PBEsol on HSE06 geometries run on wurtzite aluminum nitride (P63mc), titanium atom occupying an aluminum lattice site, charge 0, spin 1/2, about Cs symmetry, nucleus: Ti with 4 N at 1.96 to 2.06 Å, part of the defect and with the most spin (remark: transition-metal guests' couplings missed their lab check; the orbital term is left out, and may be large) finished: A_dip(⁴⁷Ti) (A∥ = A_iso + 2A_dip) = 13.8 MHz
r2SCAN on HSE06 geometries run on monoclinic ZrO2 (P21/c), Ti on Zr's site next to a vacancy of O, charge +1, spin 1/2, on the O site with 3 Zr at a mean 2.09 Å, about C1 symmetry, nucleus: Ti with 6 O at 1.95 to 2.33 Å, part of the defect and with the most spin (remark: transition-metal guests' couplings missed their lab check; the orbital term is left out, and may be large; in a test radical the isotropic part was over 25% off the all-electron value) finished: A_dip(⁴⁷Ti) (A∥ = A_iso + 2A_dip) = 13.5 MHz
PBEsol on HSE06 geometries run on 4H-silicon carbide (P63mc), oxygen-titanium pair (O_{C}–Ti_{Si}), 4H polytype, charge -1, spin 1/2, on the hexagonal site of C and the quasi-cubic site of Si, about Cs symmetry, nucleus: Ti with 1 O at 2.04 Å, 3 C at 2.07 to 2.30 Å and 1 Si at 2.61 Å, part of the defect and with the most spin (remark: transition-metal guests' couplings missed their lab check; the orbital term is left out, and may be large) finished: A_dip(⁴⁷Ti) (A∥ = A_iso + 2A_dip) = 8.83 MHz